Calculated properties

an unsupported 6-cation-layer HfO₂ (100) slab cleaved from the antipolar Pbca phase (reference cell for hkl: 10.0 × 5.2 × 5.0 Å, adsorbate loading per face: 1 H₂O per 26 Å²) was studied in r²SCAN+rVV10 (remark: not checked against measurements; the bare film is only metastable; sensitive to the arrangement of H), where its change in ionisation energy from the bare film (from the bulk band edge, mean of both faces) equals -0.91 eV.

the reaction Hf(N(CH3)2)2(NH3)* → Hf(HN(CH3)2)(N(CH3)2)(NH2)* on Hf/N-terminated HfN(100) was studied in rev-vdW-DF2 (remark: this method missed its lab check; further bonds break past the saddle), where its activation barrier from the adsorbed reactant equals 0.97 eV.

gaseous ScH2(NH2) (name: amidodihydridoscandium) was studied in binary-encounter-Bethe (BEB) theory on G0W0 levels//ωB97X-D3(BJ) (remark: not checked against measurements), where its peak total electron-impact ionization cross section equals 8.08 Å² and its electron energy at the peak of the ionization cross section equals 67 eV.

Within rev-vdW-DF2, the band of the symmetric Mo-O stretch of O bonded to Mo and Ni (one mode per cell) at the reacting site after the step MoO2Cl2 → MoO2Cl* + Cl* on pristine Ni(111) slab (slab model with a cell area of 0.8 nm²) (remark: not checked against measurements; the product may have lower forms) is found to have an infrared intensity (per cell, field normal to the surface) of 1.3 km/mol.

Within r²SCAN on r²SCAN+rVV10 geometries, a C atom (in C5H5; bonded to H and 2 C, and to 2 Mo of the surface; one of 4 alike) of the adsorbed product of the step CoCp2 → Co(C5H5)* + C5H5* on bare Mo(110) (coverage 0.89 per nm²) (remark: the product may have lower forms) is found to have a Bader charge of C (ground state) of -0.32 e, a Bader charge of C (with the core hole, counting its charge) of -1.20 e, an adsorbate's gain of Bader electrons with the core hole (which overstates the charge transfer) of 0.85 and a range of the initial-state C 1s shifts over the like atoms (highest less lowest) of 0.23 eV.

Within DD-PBE0 on HSE06 geometries, an aluminum substitutional on gallium paired with a manganese substitutional on gallium (Al_Ga–Mn_Ga) in alpha-GaN (charge +1, spin 3/2, about C1 symmetry, nucleus: Mn with 4 N at 1.87 to 1.93 Å, part of the defect and with the most spin) is found to have a net spin on the atom (in its Voronoi cell) of 3.005 electrons.

the gas-phase ion-pair formation e⁻ + SeH(SMe) → SeH⁻ + SMe⁺ (rearranged) + e⁻ was studied in B2GP-PLYP-D3(BJ)//ωB97X-D3(BJ) (remark: not checked against measurements), where its thermochemical threshold energy at 0 K equals 8.12 eV.

An arsenic substitutional on silicon paired with a hafnium substitutional on silicon (As_Si–Hf_Si) in alpha-quartz SiO₂ (charge 0, spin 1/2, about C1 symmetry, nucleus: O with 2 Si at 1.62 to 1.63 Å, 4.23 Å from the atom with the most spin) was studied in HSE (remark: this charge is never the stable one), where its net p spin on the atom (in its PAW sphere) equals 0.012 electrons.

Ta substituting for Al at the Σ3 (111)[11̄0] symmetric tilt grain boundary in NiAl with the CsCl structure (0.57 nm² per solute atom) was studied in r²SCAN (remark: not checked against measurements; the fracture surfaces are metastable), where its Rice-Wang change in the work of separation per solute atom (negative if embrittling) (solute at its most stable site on either fracture surface) equals 0.09 eV, its change in the work of separation per area (solute at its most stable site on either fracture surface) equals 0.03 J/m² and its free-surface segregation energy from a substitutional site in bulk NiAl (negative if bound) (solute at its most stable site on either fracture surface) equals -0.62 eV.

gaseous AlH2(NMe3) (name: dihydrido(trimethylamine)aluminium) was studied in binary-encounter-Bethe (BEB) theory on G0W0 levels//ωB97X-D3(BJ) (remark: not checked against measurements), where its electron energy at the peak of the ionization cross section equals 65 eV.

A gold substitutional paired with a vanadium interstitial defect in diamond cubic Si (charge -1, spin 3/2, about C3v symmetry, nucleus: Si with 4 Si at 2.32 to 2.43 Å and 1 V at 2.49 Å, 2.49 Å from the atom with the most spin, mean of 3 alike) was studied in r²SCAN on HSE06 geometries (remark: sensitive to the k-mesh; the isotropic part lacks core polarization), where its isotropic ²⁹Si hyperfine coupling a equals 17.0 MHz and its axial ²⁹Si hyperfine coupling b (A∥ = a + 2b) equals 0.71 MHz.

Within optB88-vdW//rev-vdW-DF2, Si₃H₈ adsorbed on Si-terminated Mo₃Si(110) precovered with 8.9 Cl per nm² (periodic surface cell of 1.35 square nanometres) (remark: the same calculation in rev-vdW-DF2 missed its lab check on clean surfaces; it may split as it lands; it binds differently on the clean surface) is found to have a change in adsorption energy from the clean surface (positive if weaker) of 1.46 eV.

Within r²SCAN, a Ga atom (bonded to 4 O; to 5 O without the defect; 2.74 Å from the defect) at an O vacancy holding one H (charge -1; as H on metal; the missing O was bonded to 1 In and 3 Ga; nearest metals In at 1.5 Å, Ga at 1.7 Å, Ga at 2.1 Å, Ga at 2.7 Å and Ga at 3.0 Å) in amorphous indium-gallium oxide (1:1 In:Ga) (remark: not checked against measurements; a learned potential made the glass; metals trap two of the electrons, and in HSE06 such forms are almost never as stable as charge +1; includes a lasting rearrangement of the glass; without the cell's charged background, about 0.2 eV higher per unit of positive charge; with the core hole its sign may differ) is found to have an initial-state Ga 1s binding-energy shift (relative to its element's mean in the defect-free film) of 0.14 eV and an initial-state Ga 1s binding-energy shift (relative to the same atom without the defect) of 0.02 eV.

a V_O–2H complex near the interface of SiO₂ on the polar Al₀.₂₅Ga₀.₇₅N faces (1.0 Å inside a-SiO₂, from interface 1, the metal face (0001) of Al₀.₂₅Ga₀.₇₅N against SiO₂) was studied in HISS (remark: one site in one model; a metastable level in HSE06; the same calculation in HSE06 missed its lab check), where its transition level above valence band of Al0.25Ga0.75N (+2/+1) equals 3.81 eV and its transition level above valence band of Al0.25Ga0.75N (+1/0) equals 1.20 eV.

Ir(C5H7O2)(CO)₂ adsorbed on Ir(211) with 4.4 preadsorbed Al per nm² (1.82 nm² cell, acac: acetylacetonate) was studied in rev-vdW-DF2 (remark: an adsorbed state may be short-lived), where its shortest bond from adsorbate Ir to surface Al equals 2.58 Å, its shortest bond from adsorbate Ir to surface Ir equals 2.65 Å, its shortest bond from adsorbate O to surface Ir equals 2.26 Å, its shortest bond from adsorbate O to surface Al equals 1.77 Å, its shortest bond from adsorbate C to surface Ir equals 1.98 Å and its shortest bond from adsorbate C to surface Al equals 2.29 Å.

Within PBEsol ΔSCF on r²SCAN+rVV10 geometries, a Cl atom (bonded to P) of intact adsorbed PCl3 on pristine ruthenium (0001) substrate (adsorbed at a surface density of 0.99 × 10¹⁴ per cm²) (remark: its lab check passed, but had no case like this; at best metastable, as a reacted form is lower) is found to have a core-level Cl 2p3/2 binding energy (from the Fermi level, calibrated to one measured line) of 199.04 eV.

Within vdW-DF-cx, the CsCl-type IrAl(110) / one sheet of graphene / CsCl-type IrAl(110) junction (listed from the bottom up, matched at 4:10:4 surface cells, strained by up to 1.4%, each crystal's close-packed rows turned from the last one's by 6° then 6°, taking the sheet's zigzag rows) (remark: the same calculation in r2SCAN missed its lab check; an idealized interface) is found to have a work of adhesion (between the graphene and the upper IrAl) of 0.42 J/m².

interstitial In atom in the vicinity of the a-Al₂O₃/a-InGaZn₄O₇ interface (1.6 Å into the amorphous InGaZn4O7 from interface 2, bonded to 5 O at charge +3, bonded to 4 O + 1 Zn at charge +1, Fermi level at the VBM of amorphous InGaZn4O7, against tetragonal In) was studied in HISS (remark: one site in one model; includes a wider rearrangement of the stack; the defect moves or rebonds away from this site; not converged with the cell's size; its depth differs with its charge; a hybrid's energy for a metal is a doubtful reference; not checked against measurements), where its formation energy (charge +3) equals -8.06 eV.

diffusion of nitrogen along the Σ3 (111)[11̄0] symmetrical tilt grain boundary in body-centered cubic tantalum was studied in GGA-PBEsol (remark: the same calculation in r2SCAN missed its lab check), where its energy of the substitutional N above the most stable state of N there equals 0.96 eV and its energy of the interstitial N above the most stable state of N there equals 0.00 eV.

A nitrogen substitutional on oxygen paired with a zinc substitutional on indium (N_O–Zn_In) in bixbyite In₂O₃ in No. 206 (charge +2, spin 1, on the In site with 6 O at a mean 2.19 Å, about C1 symmetry, nucleus: In with 5 O at 2.10 to 2.17 Å, 3.35 Å from the atom with the most spin) was studied in HSE, where its quadrupole coupling eQVzz/h of ¹¹⁵In equals 224 MHz, its field-gradient asymmetry η equals 0.24, its net spin on the atom (in its Voronoi cell) equals 0.008 electrons, its net s spin on the atom (in its PAW sphere) equals 0.001 electrons, its net p spin on the atom (in its PAW sphere) equals 0.003 electrons and its net d spin on the atom (in its PAW sphere) equals 0.003 electrons.

the gas-phase reaction Ir(hfac)(CO)₂ + Si₂H₆ → Ir(SiH₃)₂(hfac)(CO)₂ (hfac: hexafluoroacetylacetonate) was studied in ωB97X-D3(BJ), where its Hirshfeld charge on the Ir in the product equals 0.10 e.

Within r²SCAN, a gallium substitutional on zirconium paired with a germanium substitutional on zirconium (Ga_Zr–Ge_Zr) in monoclinic ZrO₂ in No. 14 (ground-state configuration in each charge state) (remark: not checked against measurements) is found to have a relaxation volume (charge -3, Fermi level at the valence band top) of 10.8 Å³, a relaxation volume (charge -3, Fermi level at the conduction band bottom) of 10.4 Å³, a slope of the formation energy with tensile biaxial strain in the (001) plane (charge -3, Fermi level at the valence band top) of -83 meV/% and a slope of the formation energy with tensile strain under uniaxial stress along [100] (charge -3, Fermi level at the valence band top) of -149 meV/%.

Within transition-state theory on PBEsol with r²SCAN+rVV10's prefactor, a single Nb atom adsorbed on monolayer 1T-HfS₂ (remark: the same calculation in r2SCAN+rVV10 missed its lab check on barriers) is found to have a rate per path of hopping in the easiest direction (25 °C) of 1e-11 s⁻¹, a rate per path of hopping in the easiest direction (100 °C) of 6.1e-07 s⁻¹, a rate per path of hopping in the easiest direction (250 °C) of 0.17 s⁻¹ and a rate per path of hopping in the easiest direction (400 °C) of 180 s⁻¹.

A Ga atom (with a share of the trapped electrons; neighbours O at 1.85, 1.85 and 1.99 Å; nearest metal Ga at 2.41 Å; 1.76 Å from the defect) at an O vacancy with one H 2.2 Å away (charge -1; as H on metal; the missing O was bonded to 1 In and 2 Ga; the metals nearest to the vacant site are Ga at 1.0 Å, Ga at 1.8 Å, In at 2.7 Å, In at 3.0 Å and Zn at 3.4 Å) in amorphous In-Ga-Zn-O (In:Ga:Zn = 2:1:1) was studied in LAK on r²SCAN geometries (remark: such values missed their lab check; a learned potential made the glass; metals trap two of the electrons, and in HSE06 such forms are almost never as stable as charge +1), where its quadrupole coupling C_Q of ⁷¹Ga equals 26.5 MHz and its field-gradient asymmetry η equals 0.34.

the gas-phase reaction Rh(iPr-amd)(chd) + NH3 → Rh(NH2)(chd) + HiPr-amd (chd: 1,3-cyclohexadiene, iPr-amd: N,N'-diisopropylacetamidinato) was studied in PBE0-D3(BJ) (remark: not checked against measurements), where its reaction entropy at 298 K and 1 bar equals 54 J/(mol K).

Na solute in orthorhombic MoN in No. 62 (chemical-potential range limited by precipitation of the pure elements or by vacancies forming spontaneously, without other compounds as competing phases) was studied in RPBE on r²SCAN geometries (remark: the same calculation in r2SCAN missed its lab check; the perfect host can distort, which makes this less sure; this route is in doubt), where its equilibrium activation energy of diffusion by Mo vacancies, from its most stable site (Mo-rich) equals 2.96 eV and its equilibrium activation energy of diffusion by Mo vacancies, from its most stable site (N-rich) equals 2.52 eV.

A gold substitutional on germanium (Au_Ge) in triclinic ordered GeSe₀.₂₅S₀.₇₅ in No. 2 (ordered alloy, 2i site coordinated by 2 S and 1 Se, mean distance 2.48 Å) was studied in DD-RSH-CAM (remark: spin-orbit coupling matters here, and is left out; less sure for a partly filled d or f shell; this method missed its lab check), where its transition level above valence band (-1/-3) equals 1.25 eV and its transition level below conduction band (-1/-3) equals 0.33 eV.

Within r²SCAN+rVV10, one adsorbed Mn atom on an Pt(111) substrate (remark: this method missed its lab check on barriers) is found to have a hopping diffusion barrier in the easiest direction of 0.156 eV.

HF₂⁻-mediated Zr–O bond scission in the ZrO₂ model cluster Zr(OH)₃-OZr(OH)₃ in water (explicit solvation by 6 extra H2O, etchant conc. 1 M, alternate mechanism to the lowest found, via initial addition of the new ligand to the metal) was studied in PBE0-D3(BJ)/SMD//B3LYP-D4 (remark: this method missed its lab check; the metal has fewer neighbors than in many solids, so may react far more easily than its film; the metal may hold too few waters; ωB97M-V's barriers on metals are below measured ones; forms with a further bridge, which can be much lower, were left out), where its Gibbs energy barrier at 25 °C (largest rise from the reactants or any minimum reached first) equals 56.3 kJ/mol.

Within optB86b-vdW, the GaSe(1L)/In₂Te₃(1L) stack (polar In₂Te₃, α-In₂Se₃ prototype) (2×2 on √3×√3 cells at 30° twist, polar layer strained to fit, change on reversing P from away from GaSe to toward it) (remark: not checked against measurements; sensitive to the choice of valence shells) is found to have a change in energy of 0.61 meV/Å².

Within r²SCAN, the 15 non-hydroxyl O atoms (those within 4 Å of the defect) at two interstitial H from a split H2 (charge 0; as one H on metal and a hydroxyl; the metals nearest to either H are Ga at 1.6 Å, Ga at 2.4 Å, Ga at 2.5 Å, Zn at 2.8 Å and Ga at 3.0 Å) in amorphous Ga-Zn oxide (Ga:Zn = 5:1) (remark: not checked against measurements; a learned potential made the glass) is found to have a mean initial-state O 1s binding-energy shift (relative to the same atoms without the defect) of -0.06 eV.

a 5-atom Zn cluster on bare TiC(100) (lowest form found, unreacted with the surface) was studied in r²SCAN+rVV10 (remark: this method missed its lab check), where its binding energy per atom against isolated adatoms (positive if bound) equals 0.89 eV, its energy to detach one atom as an isolated adatom equals 1.09 eV, its energy per atom relative to the bulk metal equals 0.38 eV, its binding energy per atom against free atoms (positive if bound) equals 1.31 eV and its energy to split into adsorbed clusters of 3 and 2 atoms equals 1.14 eV.